r²SCAN-D4//ωB97X-D3(BJ) predicts that the gas-phase dissociative electron attachment e⁻ + Mo(vtms)(CO)5 → Mo(CO)5⁻ + SiMe3(vinyl) (vtms: vinyltrimethylsilane) (remark: not checked against measurements) has a thermochemical threshold at 0 K of -0.90 eV. r2SCAN predicts that the H interstitial complexed with the N vacancy (H_i–V_N) in w-AlN (charge -2, Cs symmetry, local vibrational mode: the 2nd highest of 3) has a harmonic frequency of 1451 1/cm and a harmonic vibrational frequency of the deuterated defect (H → D) of 1059 1/cm. HSE06 gives V_O+S near the interface of the HfO2/SiO2/Si(001) stack (interface 1 (upper Si(001) against SiO2) + 0.1 Å into a-SiO2) (remark: one site in one model; includes a wider rearrangement of the stack; not checked against measurements) a passivation reaction energy (negative if exothermic) exchanging atoms with orthorhombic S8 (Fermi level at mid-gap of Si) of -0.86 eV and a passivation energy using H2S, liberating H2, negative when exothermic, with E_F at gap centre of Si of -0.44 eV. r²SCAN+rVV10 on rescaled r²SCAN geometries gives fluorine trapped by the phosphorus vacancy in molybdenum phosphide (MoP) (P-6m2) (remark: not checked against measurements) a log₁₀(N_vac/N_host) for a trapped F fraction of 0.5 at T = 100 °C of -39.8, a log₁₀(N_vac/N_host) for a trapped F fraction of 0.5 at T = 400 °C of -22.6 and a log₁₀(N_vac/N_host) for a trapped F fraction of 0.5 at T = 800 °C of -14.7. r²SCAN with HSE06 band edges gives Si at the In position (Si_In) in indium aluminum phosphide (InAl3P4) (P-43m) (ordered phase of the alloy, optimal growth conditions for incorporation, chemical potentials of 0 eV (Si) and -0.39 eV (In) relative to their elemental references) (remark: not checked against measurements) a charge-state +1 formation energy (E_F at the VB maximum) of -1.26 eV, a charge-state -1 formation energy (E_F at the VB maximum) of 3.82 eV and a midgap formation energy of -0.06 eV. harmonic transition-state theory on r²SCAN+rVV10//rev-vdW-DF2 gives CpRu(CO)2(C2H5)(ads) → CpRu(CO)2(CHCH3)(ads) + H(ads) on Ru(10-15) at a C2H5 precoverage of 4.1 nm⁻² (in-plane cell area 1.69 nm²) (remark: the same calculation in rev-vdW-DF2 missed its lab check on clean surfaces' barriers; any barrier to entering the layer is left out; may be too fast, as any rise to the separated fragments isn't counted) a base-10 logarithm of the reaction probability per incident gas molecule at 300 °C, if not blocked by the layer of 0.0. PBEsol on HSE06 geometries predicts that Mn on Ga's site next to interstitial N in wurtzite GaN (P63mc) (charge -1, spin 2, about Cs symmetry, nucleus: Ga with 4 N at 1.89 to 1.96 Å, 3.21 Å from the atom with the most spin, mean of 2 alike) has a ⁶⁹Ga nuclear quadrupole coupling eQV_zz/h of -13.1 MHz and a Voronoi spin population of the atom of 0.011 electrons. HSE06 gives La at the Hf position complexed with F at the O position (La_Hf–F_O) in hafnium zirconium oxide (HfZrO4) (Pc) (polar orthorhombic phase, Hf and Zr in alternate (001) planes, charge +1, spin 1/2, on the O site with 1 Hf and 2 Zr at a mean 2.11 Å, about C1 symmetry, nucleus: Zr with 7 O at 2.01 to 2.35 Å, 2.11 Å from the atom with the most spin) (remark: a lower, rearranged state exists; the isotropic part is numerically unsure by about 3 MHz; the isotropic part lacks core polarization) an A(⁹¹Zr) principal value (smallest in magnitude) of 13.1 MHz, an intermediate-magnitude principal value of the ⁹¹Zr hyperfine tensor of 14.5 MHz and an A(⁹¹Zr) principal value (largest in magnitude) of 16.6 MHz. rev-vdW-DF2 predicts that a single Pd-for-Ti substitution 1.0 Å deep in the Si-terminated C49-TiSi2(021) slab (axes labelled so that a < c < b) (remark: the real surface would probably be partly covered by its own adatoms) has a z(Pd) − z(top atoms of clean surface) of -1.34 Å, a Δr(Pd) relative to the lattice site of 0.39 Å, a shortest Pd–Si distance of 2.42 Å, a net Bader charge of Pd of -0.72 e and a maximum host-atom displacement Δr_max of 0.33 Å. r²SCAN+rVV10 predicts that the band of the Si-O stretch of OH bonded to Si (the lower in wavenumber of 2 such; 2 modes per cell) at the reacting site after the step O-Ru(C5H5)* + HCOOH → O-Ru(O2CH)* + CpH (earlier: RuCp2 binds at O-H and loses Cp as CpH) on α-cristobalite SiO2(101) slab bearing 4.9 single silanols (≡Si-OH) per square nanometer of surface (in-plane cell area of 1.6 nm²) (remark: such values missed their lab check in r2SCAN+rVV10; the product may have lower forms) has a position of the band's lowest-lying mode in the harmonic approximation of 910 1/cm and a harmonic vibrational frequency of the band's highest mode of 935 1/cm. HSE06 gives Al at the Si position complexed with Al at the Si position (Al_Si–Al_Si) in beta-Si3N4 (P63/m) (lowest formation energy configuration for each q) (remark: not checked against measurements) a relaxation volume at charge -1, Fermi level at the top of the valence band of 9.5 Å3 and a relaxation volume for q = -1, E_F at the CBM of 7.3 Å3. HISS predicts that V_O near the orthorhombic Hf0.5Zr0.5O2(100)/amorphous SiO2 interface (within orthorhombic-phase Hf0.5Zr0.5O2 at a distance of 1.8 Å from interface 1) (remark: one site in one model; a metastable level in HSE06; the same calculation in HSE06 missed its lab check) has an ε(+1/0) − E_VBM (orthorhombic Hf0.5Zr0.5O2) of 4.67 eV, an ε(0/-1) − E_VBM (orthorhombic Hf0.5Zr0.5O2) of 5.96 eV and an ε(-1/-2) − E_VBM (orthorhombic Hf0.5Zr0.5O2) of 5.87 eV. RPBE//rev-vdW-DF2 predicts that Ir(CH2CHCH2)3(a) → Ir(CH2CHCH2)2(CH2CCH2)(a) + H(a) on the Ir(111) surface with a preadsorbed oxygen density of 5.0 atoms/nm² (in-plane cell area 1.61 nm²) (remark: any barrier to entering the layer is left out) has a transition-state level on the energy profile, with the gas-phase reactant as zero of 0.77 eV. r²SCAN+rVV10 gives a lone O ad-atom on Pd(100) (remark: this method missed its lab check on barriers; the slab's magnetism may be an artefact) a lowest hopping diffusion barrier of 0.299 eV. PBE0-D3(BJ)/SMD//B3LYP-D4 with 12 explicit outer waters gives the reaction [Ag(C2O4)(H2O)2]⁻(aq) ⇌ [Ag(C2O4)(OH)]²⁻(aq) + H2O + H⁺(aq) (ligand, in any protonation state: oxalate) (remark: the same calculation in ωB97M-V/SMD missed its lab check; the method's mean absolute error on like measurements is 2.2 log units) an acidity constant pK_a at 25 °C of 8.0. rev-vdW-DF2 on r²SCAN+rVV10 geometries gives the reaction Si-O + HF → Si-F + H-O of one molecule with one Si-O bond in Y2Si2O7 glass (on average for 2 bonds taken as representative) (remark: barely checked against measurements; a learned potential made the glass; probably about 0.2 eV too low, to judge by coupled cluster on molecules; the search is unsure in glasses with a metal; many such bonds gave no path; at some sites a higher saddle may lie on the way; at some sites the H passes by way of another atom) an E(TS) − E(free molecule) − E(empty glass) of 1.30 eV. r²SCAN ΔSCF on r²SCAN+rVV10 geometries gives an O atom (in C5HF6O2; bonded to C, and to Y of the surface) of reacted hexafluoroacetylacetone (enol) (split into C5HF6O2 (on Y) and H (on O)) on clean bixbyite Y2O3(111) surface (0.52 nm⁻² coverage) (remark: not checked against measurements; other products may be lower) an initial-state part of the O 1s shift (relative to O bonded to C in gaseous Hhfac) of -0.10 eV. DD-PBE0 on HSE06 geometries gives Pt at the Si position (Pt_Si) in 4H-SiC (4H polytype, charge 0, spin 1, on the hexagonal site of Si, about Cs symmetry, nucleus: Si with 4 C at 1.85 to 1.89 Å, 3.13 Å from the atom with the most spin, mean of 2 alike) (remark: the ground state is unsure) a Voronoi spin population of the atom of 0.027 electrons. r2SCAN predicts that zirconium nitride (ZrN) (Fm-3m) (under (110)[001] shear, all other stress components relaxed) (remark: this method missed its lab check; in r2SCAN an instability sets in before the peak) has an ideal shear strength τ_max (first peak of true stress vs. strain) of 51.7 GPa and an ideal-strength-to-shear-modulus ratio of 0.409. r2SCAN gives R3m-phase InGaZnO4 doped on the Zn site at Lu/(Lu + Zn) = 11.1 at.% (1.4×10²¹ Lu atoms/cm³) (crystalline, Ga and Zn in distinct layers, ordered neutral dopants, lattice constants fixed at pristine r2SCAN values, SOC neglected) (remark: not checked against measurements) an electron Fermi energy referenced to the conduction band edge of 1.319 eV. r²SCAN ΔSCF on r²SCAN+rVV10 geometries predicts that a Cl atom (bonded to Ta, and to Al of the surface; one of 3 alike) of intact adsorbed TaCl5 on bare, unpassivated (0001) surface of the α polymorph of Al2O3 (0.73 nm⁻² coverage) (remark: not checked against measurements) has a Cl 2p3/2 core-level shift vs. the mean of the 5 Cl atoms bonded to Ta in gas-phase TaCl5 of -1.21 eV, an initial-state Cl 2p3/2 core-level shift vs. Cl bonded to Ta in gas-phase TaCl5, averaged over 5 such atoms of -0.47 eV and a screening contribution to the Cl 2p3/2 CLS with respect to Cl bonded to Ta in TaCl5(g), averaged over 5 such reference atoms of -0.74 eV. optB88-vdW//rev-vdW-DF2 predicts that AlI3 on θ-CuAl2(001), Al-terminated, precovered with acac at 2.2 nm⁻² (1.83 nm² cell, acac: acetylacetonate) (remark: the same calculation in rev-vdW-DF2 missed its lab check on clean surfaces; the layer rearranges into a higher form than its reference, and a lower one may exist; an adsorbed state may be short-lived; the layer has a lower arrangement that the search missed; the clean surface's cell may differ in width) has a change in adsorbate binding energy from the clean surface (positive = weakened, negative = strengthened) of 0.73 eV. r2SCAN predicts that an In atom (bonded to 6 O; 3.73 Å from the defect) at an O vacancy (charge 0; the missing O was bonded to 2 In and 2 Ga; nearest metals Ga at 1.7 Å, In at 1.9 Å, Ga at 2.6 Å, In at 2.7 Å and Ga at 3.6 Å) in a-In–Ga–Zn–O with cation ratio In:Ga:Zn = 2:3:1 (remark: such values missed their lab check, which had only other elements; a learned potential made the glass) has a C_Q(¹¹⁵In) of -265 MHz and a η (EFG) of 0.89. HSE06 on r²SCAN geometries gives an O atom (bonded to 1 In, 1 Ga and 2 Zn; 3.82 Å from the defect) at an O vacancy holding one H (charge -1; as H on metal; the missing O was bonded to 1 In, 1 Ga and 1 Zn; nearest metals Zn at 1.5 Å, Ga at 1.8 Å, In at 2.0 Å, Ga at 2.7 Å and Zn at 3.5 Å) in amorphous In-Ga-Zn oxide (In:Ga:Zn = 2:1:1) (remark: such values missed their lab check; a learned potential made the glass; the structure isn't a minimum in HSE06; it may ionize in a larger cell; metals trap two of the electrons, and in HSE06 such forms are almost never as stable as charge +1) a ¹⁷O QCC (C_Q) of 4.25 MHz. PBE0-D3(BJ) on r²SCAN+rVV10 geometries gives the reaction Si-O + NH3 → Si-NH2 + H-O of one molecule with one Si-O bond in TiSi2O6 glass (one site chosen for a low-lying TS, bond length 1.66 Å, attacked Si neighbors: 4 O, leaving O neighbors: 1 Si + 1 Ti, Si–O–Ti angle: 142°) (remark: the same calculation in r2SCAN+rVV10 missed its lab check on reaction energies; a learned potential made the glass; other bonds change too; the search is unsure in glasses with a metal; counted from a lower form of the glass) an overall reaction energy from the free gas molecule and guest-free glass to the product (negative if downhill) of -0.17 eV. r²SCAN+rVV10 predicts that a loss peak (mostly the wag of CH2 bonded to C and three Mo) in the infrared difference spectrum (after less before, reacting groups only, field normal to the surface, 20 cm-1 line width) of the step Et* + H* → C2H6 (earlier: C2H6 dissociates at a bond to H) on clean Mo(110) (in-plane cell area of 1.1 nm²) (remark: such values missed their lab check in r2SCAN+rVV10; the product may have lower forms) has a harmonic vibrational frequency of 1197 1/cm. LC-ωPBE-D3(BJ)/SMD//B3LYP-D4 gives the aqueous cleavage of the Si-O bond of Si(OH)2-O in the ring Si(OH)2O(SiH2O)4 (a cluster model of SiO2) by HF with H3PO4 (3 further explicit waters, etchant at 1 mol/L, its parts already together, associative path) (remark: this method missed its lab check) a Gibbs free energy barrier at 25 °C (largest rise from the reactants or any preceding minimum) of 44.6 kJ/mol and a log10(k_Eyring/s⁻¹) per bond at 25 °C with 1 mol/L pre-associated etchant of 5.0. DD-r²SCAN predicts that Sn at the Hf position complexed with Si at the Hf position (Sn_Hf–Si_Hf) in monoclinic HfO2 (lowest formation energy configuration for each q) (remark: the supercell may bias an open shell's anisotropy; not checked against measurements) has a lowest eigenvalue of the elastic dipole tensor in charge state +1, with the Fermi level at the VBM (positive for lattice expansion) of -8.9 eV, an intermediate principal value of the elastic dipole tensor (positive = expansive) for charge state +1, Fermi level at the VBM of 4.5 eV and a highest elastic dipole principal value for the defect with charge +1, Fermi level at the top of the valence band (expansion positive) of 12.5 eV. HSE06 gives the O vacancy complexed with Nb at the Zr position (V_O–Nb_Zr) in monoclinic ZrO2 (charge -1, spin 1, on the O site with 4 Zr at a mean 2.21 Å, about C1 symmetry, nucleus: Nb with 6 O at 2.12 to 2.27 Å, part of the defect and with the most spin) a Voronoi spin population of the atom of 1.472 electrons, a s-orbital spin population in the atom's PAW sphere of 0.012 electrons, a net p-electron spin within the atom's projector augmented-wave sphere of 0.014 electrons and a d-projected spin magnetization within the atom's PAW sphere of 1.321 electrons. r²SCAN on r²SCAN+rVV10 geometries predicts that 2H-stacked WSe2 (P63/mmc) in which manganese substitutes for 4.17% of the tungsten atoms (impurity density 6.7×10²⁰ cm⁻³) (bulk layered, fixed cell of the undoped crystal (r2SCAN+rVV10), periodic neutral dopants, C2v site, SOC excluded) (remark: not checked against measurements; another form is close in energy, and other methods may prefer it) has a conduction valley energy at k = K + 0.25(H − K) relative to the CBM in the undoped host of 0.255 eV, a doping-induced change in the energy of the electron valley at 0.25 along the K→H line above the conduction band edge of -0.031 eV and a depth of the K hole valley below the top of the valence band in the undoped host of 0.224 eV. HISS predicts that a silicon vacancy close to the Si(001)/Si2N2O interface (0.9 Å into the Si from interface 2, at a site bonded to 1 N + 1 O + 2 Si, Fermi level at the VBM of Si, against Si) (remark: one site in one model; its rebonding leaves an atom further out short of a bond; not checked against measurements) has an E_f (q = +2) of 2.68 eV. PBEsol ΔSCF on r²SCAN+rVV10 geometries predicts that a C atom (bonded to 2 H, C and Al, and to W of the surface; C-C 1.52 Å, C-Al 2.16 Å, C-surface W 2.44 Å) of intact adsorbed AlEt3 on clean W(110) (0.88 nm⁻² coverage) (remark: its lab check passed, but had no case like this; at best metastable, as a reacted form is lower) has a C 1s core-level binding energy relative to E_F (calibrated against one experimental peak) of 284.29 eV.